Task: estimate the rev-vdW-DF2 result for RuH(PF3)4(ads) → Ru(PF3)4(ads) + H(ads) on the Ru(0001) surface (remark: this method puts whole depositions too far uphill; a bond is so stretched that an adsorbate may be little more than its pieces).
Answer: reaction energy at infinite separation of the adsorbed species -0.33 eV

Task: estimate the rev-vdW-DF2 result for the loss of one H atom from adsorbed Si2H6 to the Mo(110) surface, leaving SiH3SiH2* and H*, at a (CH3)3CN precoverage of 1.7 per nm² (1.75 nm² surface supercell) (remark: not checked against measurements; an adsorbed state may be short-lived; only a state on top of the layer, and a chemisorbed one may have been missed; it may split as it lands).
Answer: reaction energy at infinite separation of the adsorbed species -2.96 eV